Calculated properties

When thallium replacing germanium at the intrinsic stacking fault on the (111) plane in germanium (Fd-3m, #227) (charge -1, relative to its site in the bulk) is calculated with HSE06 on r2SCAN geometries (VASP) (remark: not checked against measurements), the E_site at d = 0.4 Å from the fault center (hexagonal layer) is -0.034 eV and the E_site at d = 2.9 Å from the fault center (hexagonal layer) is -0.032 eV.